First-principles data

Q: What does optB88-vdW give for neutral Li in an interstitial position in Ba$_{2}$SrB$_{2}$O$_{6}$ [C2/m] (33-atom cell, chemical potentials of the pure elements) (remark: doubtful: it includes the strain energy of another functional's geometry)?
A: The defect formation enthalpy ΔH$_{f}$ is 1.51 eV.

Q: What does PBEsol give for neutral antisite Zn on the In sublattice (site 2 of 2) in InZnBr$_{3}$ [P1] (30-atom cell, chemical potentials of the pure elements)?
A: The defect formation enthalpy ΔH$_{f}$ is 1.50 eV.

Task: estimate the r²SCAN+D3(BJ)-ATM+SOC result for a neutral Bi vacancy in Ga$_{2}$PBi [I-42d] (32-atom cell, chemical potentials of the pure elements) (remark: doubtful: it includes the strain energy of another functional's geometry).
Answer: defect formation enthalpy ΔH$_{f}$ 2.69 eV

Task: estimate the r²SCAN result for a neutral Rh vacancy (next to 7 Pt, 4 Rh and 1 Ta) in TaRh$_{6}$Pt$_{5}$ [Cmmm] (36-atom cell, chemical potentials of the pure elements).
Answer: defect formation enthalpy ΔH$_{f}$ 1.69 eV

Q: What does HSE06 give for a neutral In vacancy (next to 2 S and 2 Se) in CuIn5S4Se4 [P-42m] (28-atom cell, from the pure elements) (remark: doubtful: it includes the strain energy of another functional's geometry)?
A: The defect formation enthalpy ΔH$_{f}$ is 4.64 eV.

Q: What does rev-vdW-DF2 give for a neutral N vacancy (next to 4 W) in TiWN2 [P3m1] (32-atom cell, from the pure elements) (remark: doubtful: it includes the strain energy of another functional's geometry)?
A: The defect formation enthalpy ΔH$_{f}$ is 1.69 eV.

Q: What does PET-OMat-S (machine-learned potential) give for a neutral As vacancy (site 3 of 4) in BeAs$_{2}$ [P2$_{1}$/c] (As-rich case, periodic cell with 48 atoms)?
A: The defect formation enthalpy ΔH$_{f}$ is 2.60 eV.

Task: estimate the HSE06 result for neutral antisite Re on the Se sublattice (site 2 of 4) in Nb$_{2}$MoReSe$_{8}$ [Pmm2] (24-atom cell, chemical potentials of the pure elements) (remark: doubtful: it includes the strain energy of another functional's geometry).
Answer: defect formation enthalpy ΔH$_{f}$ 4.44 eV

Task: estimate the SevenNet-l3i5 (machine-learned potential) result for a neutral Ru vacancy in Ta$_{2}$NbRu [Fm-3m] (32-atom cell, chemical potentials of the pure elements).
Answer: defect formation enthalpy ΔH$_{f}$ 3.81 eV

Task: estimate the r²SCAN result for a neutral P vacancy (site 2 of 4) in In2Ga3P4Sb [P1] (30-atom cell, from the pure elements).
Answer: defect formation enthalpy ΔH$_{f}$ 3.14 eV

Task: estimate the r²SCAN+D3(BJ)-ATM result for a neutral Ge vacancy in ordered Sn$_{0.5}$Ge$_{2}$Si$_{0.5}$N$_{4}$ [I-4] (28-atom cell, chemical potentials of the pure elements).
Answer: defect formation enthalpy ΔH$_{f}$ 7.85 eV

Q: What does r²SCAN+D3(BJ) give for a neutral S interstitial in HfZrS4 [C2/c] (36-atom cell, from the pure elements)?
A: The defect formation enthalpy ΔH$_{f}$ is 1.22 eV.

Q: What does HSE06 give for a neutral Hf vacancy in HfTiN [P3m1] (27-atom cell, chemical potentials of the pure elements) (remark: doubtful: it includes the strain energy of another functional's geometry)?
A: The defect formation enthalpy ΔH$_{f}$ is 3.76 eV.

Q: What does HSE06 give for a neutral native Ga interstitial in Zr$_{4}$AuGa [P4/mcc] (24-atom cell, chemical potentials of the pure elements) (remark: doubtful: it includes the strain energy of another functional's geometry)?
A: The defect formation enthalpy ΔH$_{f}$ is 1.18 eV.

Task: estimate the HSE06 result for a neutral O vacancy (next to 1 Ni) in Ba$_{2}$NiO$_{4}$ [I4/mmm] (35-atom cell, chemical potentials of the pure elements) (remark: doubtful: it includes the strain energy of another functional's geometry).
Answer: defect formation enthalpy ΔH$_{f}$ -0.31 eV

Task: estimate the HSE06 result for a neutral Zn vacancy (site 2 of 3) in SrMg$_{2}$Zn$_{9}$ [C2/m] (36-atom cell, chemical potentials of the pure elements) (remark: doubtful: it includes the strain energy of another functional's geometry).
Answer: defect formation enthalpy ΔH$_{f}$ 0.35 eV

Task: estimate the HSE06 result for neutral antisite Mg on the Ca sublattice (17-fold site) in Ca$_{3}$Mg$_{3}$In$_{8}$ [C2/m] (28-atom cell, chemical potentials of the pure elements) (remark: doubtful: it includes the strain energy of another functional's geometry).
Answer: defect formation enthalpy ΔH$_{f}$ 1.58 eV

Task: estimate the r²SCAN result for a neutral Ga vacancy (9-fold site) in La$_{2}$AgGa$_{2}$ [C2/m] (30-atom cell, chemical potentials of the pure elements).
Answer: defect formation enthalpy ΔH$_{f}$ 1.97 eV

Q: What does r²SCAN give for neutral antisite Zn on the Ga sublattice (site 2 of 3) in Ca$_{2}$Zn$_{3}$Ga$_{4}$Al [P-4m2] (40-atom cell, chemical potentials of the pure elements)?
A: The defect formation enthalpy ΔH$_{f}$ is 0.22 eV.

Q: What does LDA give for a neutral S vacancy (next to 3 Cd and 1 Mg) in ordered Mg$_{0.5}$Cd$_{0.5}$S$_{0.75}$Te$_{0.25}$ [R3m] (32-atom cell, chemical potentials of the pure elements) (remark: doubtful: it includes the strain energy of another functional's geometry)?
A: The defect formation enthalpy ΔH$_{f}$ is 3.56 eV.

Q: What does rVV10 give for a neutral Ca vacancy in Ca$_{2}$LaN$_{2}$ [R-3m] (35-atom cell, chemical potentials of the pure elements)?
A: The defect formation enthalpy ΔH$_{f}$ is 2.62 eV.

Task: estimate the mBEEF result for neutral antisite Co on the Cu sublattice in Co$_{7}$Cu [Fm-3m] (Cu-rich case, periodic cell with 32 atoms) (remark: doubtful: it includes the strain energy of another functional's geometry).
Answer: defect formation enthalpy ΔH$_{f}$ -0.86 eV

Task: estimate the TM result for a neutral Mg vacancy in MgPd$_{2}$Ga [P6$_{3}$/mmc] (32-atom cell, chemical potentials of the pure elements) (remark: doubtful: it includes the strain energy of another functional's geometry).
Answer: defect formation enthalpy ΔH$_{f}$ 2.70 eV

Task: estimate the HSE06 result for a neutral S vacancy in La$_{3}$Sb$_{2}$S [P-3m1] (24-atom cell, chemical potentials of the pure elements) (remark: doubtful: it includes the strain energy of another functional's geometry).
Answer: defect formation enthalpy ΔH$_{f}$ 4.88 eV